P on the Al site at the Σ11 (113)[1-10] symmetric tilt grain boundary in L1_2 Al₃Sc, substitutional at an Al site 1.4 Å from the GB plane, one solute per 1.11 nm² / r²SCAN (remark: not checked against measurements) / E_seg vs. substitutional solute in bulk Al₃Sc (E_seg < 0: segregation favored) -0.69 eV
SiO2 on Si(001) (model 4), Si dangling bond (backed by three Si, a centre of the Pb family) near the interface, 1.3 Å into the Si from interface 1, total charge 0, reaction: Si• + H2 → Si-H + H / RPBE (remark: one path at one site in one model; the released atom ends up bonded, not free; the same calculation in HSE06 missed its lab check) / E_a,fwd 0.44 eV / reverse energy barrier 0.37 eV / reaction energy, ΔE 0.07 eV
gas-phase dissociative electron attachment e⁻ + HfCl2(NMe2)2 → HfCl2(NMe2) + NMe2⁻ / PBE0-D3(BJ)//ωB97X-D3(BJ) (remark: not checked against measurements) / E_th (thermochemical, 0 K) 3.61 eV
NbAs (space group I4₁md, No. 109), free-standing 0.59 nm thick (001) film, non-symmetric slab, 4 layers of atoms, niobium-terminated upper face decorated with ordered nitrogen adatoms (8.3 nm⁻²), at 300 K, current parallel to the less resistive <100> axis in the film plane / r²SCAN (remark: not checked against measurements) / ballistic conductance per unit width at E − E_F = -0.2 eV 6.28 G₀/nm / ballistic conductance per unit width at E − E_F = -0.1 eV 7.20 G₀/nm / ballistic conductance per unit width at E − E_F = +0.1 eV 4.61 G₀/nm / ballistic conductance per unit width at E − E_F = +0.2 eV 3.64 G₀/nm
the reaction SiHCl2* → SiHCl* + Cl* on Si-terminated IrSi(011) (axes b < a < c) / harmonic transition-state theory on r2SCAN+rVV10//rev-vdW-DF2 (remark: the same calculation in rev-vdW-DF2 missed its lab check on barriers) / base-10 logarithm of the forward reaction rate constant in s⁻¹ at 200 °C 11.5 / base-10 logarithm of the forward reaction rate constant in s⁻¹ at 300 °C 11.7 / base-10 logarithm of the forward reaction rate constant in s⁻¹ at 400 °C 11.9 / common logarithm of the rate constant of the back reaction in s⁻¹ per site, at 300 °C and unit coverages 7.8
gas-phase dissociation Rh(allyl)(CO)3⁺ → Rh(allyl)(CO)2⁺ + CO / ωB97M-V//ωB97X-D3(BJ) (remark: not checked against measurements; far from the other functionals) / dissociation energy at 0 K 0.72 eV
S solute at the Σ7(21-30)[0001] STGB in hcp Ru, 1 solute atom per 0.61 nm² / PBEsol (remark: only its sign in r2SCAN was checked against measurements; the host has moments that may be an artifact) / Rice-Wang change in cleavage work per impurity atom (negative when embrittling), impurity at its minimum-energy site on either cleaved surface -2.67 eV
Cu in place of one Si atom 5.6 Å below the Si-terminated ZrSi2(021) surface, axes c < a < b / BEEF-vdW on rescaled rev-vdW-DF2 geometries (remark: the same calculation in rev-vdW-DF2 missed its lab check on pure metals; run without spin, though it may be magnetic) / substitution energy E_sub (Cu on the Si site, elemental solid reference states) 0.91 eV
180° wall between polar domains on the (10-10) plane of wurtzite Al₀.₈₃₃Y₀.₀₈₃B₀.₀₈₃N, zigzag IDB* wall, 1 random configuration, cell size 216 sites / PBEsol on r2SCAN+rVV10 geometries (remark: not checked against measurements; the walls aren't all flat) / wall energy 233 mJ/m² / mean energy barrier for one-step propagation of a planar domain wall 491 mJ/m²
amorphous HfO₂ film surface with an areal OH density of 6.7/nm², reaction [C4H11O3P]* + Ru(tmm)(CO)3 → [C4H11O3P]Ru(tmm)(CO)2* + CO (Ru(tmm)(CO)3 = tricarbonyl(trimethylenemethane)ruthenium) at a full inhibitor layer of butylphosphonic acid (bound by BuPO3H2 + OH* → PC4H10O3* + H2O; 3.3 per nm²), 1.19 nm² supercell / rev-vdW-DF2//r2SCAN+rVV10 (remark: not checked against measurements; one patch of a glass that a learned potential made) / transition-state energy referenced to the reactants at infinite separation 1.86 eV / activation barrier from the adsorbed state 2.39 eV / ΔE_r for forming the adsorbed products from the non-interacting reactants 1.46 eV / energy of the separated products relative to the separated reactants 1.58 eV
clean W(110), surface W atom (bonded to 10 W, and to 2 O of the adsorbate; 0.1 Å above the adsorbate-free surface's top heavy atom) beside reacted O2 (split into 2 × O (on W)), surface coverage 0.88 nm⁻² / r2SCAN ΔSCF on r2SCAN+rVV10 geometries (remark: its lab check passed, but had no case like this; other products may be lower) / W 4f7/2 BE (vs. E_F, one-point calibration to experiment) 31.64 eV / W 4f7/2 core-level shift with respect to the substrate line 0.25 eV / initial-state contribution to the W 4f7/2 core-level shift relative to the substrate peak 0.38 eV / screening component of the substrate-referenced tungsten 4f7/2 binding-energy shift -0.13 eV
formation of Al(CH₃CH(CH₂)CH₃)3* and F* from Al(CH₃CH(CH₂)CH₃)3F* on the Al₃Ti(110) slab terminated by Al atoms / harmonic transition-state theory on RPBE//rev-vdW-DF2 (remark: only an estimate, as no saddle converged) / base-10 logarithm of the forward reaction rate constant in s⁻¹ at 200 °C 5.5 / base-10 logarithm of the forward reaction rate constant in s⁻¹ at 300 °C 6.8 / base-10 logarithm of the forward reaction rate constant in s⁻¹ at 400 °C 7.8 / common logarithm of the rate constant of the back reaction in s⁻¹ per site, at 300 °C and unit coverages 13.1
amorphous InGaZnO4, O atom (bonded to 1 In, 1 Ga and 1 Zn; 1.70 Å from the defect) at interstitial H (charge +1; as a hydroxyl; nearest metals Ga at 2.4 Å, Ga at 2.5 Å, In at 2.5 Å, In at 2.6 Å and Zn at 3.3 Å) / HSE06 on r2SCAN geometries (remark: such values missed their lab check; a learned potential made the glass; the sign means little, as η is near 1) / ¹⁷O quadrupole coupling C_Q (eQV_zz/h) -4.21 MHz
MoHCp adsorbed on Si-terminated tetragonal MoSi2(112) / RPBE//rev-vdW-DF2 (remark: the same calculation in rev-vdW-DF2 missed its lab check) / reaction energy of formation from solid molybdenum, gaseous CH₄ and gaseous H₂ 5.00 eV
reaction cyclo[CH2CH2CH2CHCHCH]* → chd* + H* on Al-terminated γ-TiAl(110), chd: 1,3-cyclohexadiene / harmonic transition-state theory on rev-vdW-DF2 (remark: this method missed its lab check on barriers) / base-10 logarithm of the forward reaction rate constant in s⁻¹ at 200 °C 4.0 / base-10 logarithm of the forward reaction rate constant in s⁻¹ at 300 °C 5.6 / base-10 logarithm of the forward reaction rate constant in s⁻¹ at 400 °C 6.8 / common logarithm of the rate constant of the back reaction in s⁻¹ per site, at 300 °C and unit coverages 5.5
zinc blende Ga₀.₇₅Sc₀.₂₅N doped with 12.5% La on the cation sites, stress-free, Ga₃₀Sc₁₂La₆N₄₈ SQS supercell, one configuration / r2SCAN+rVV10 / average QTAIM atomic charge of Ga 1.60 e / average QTAIM atomic charge of Sc 1.87 e / average QTAIM atomic charge of La 1.81 e / average QTAIM atomic charge of N -1.69 e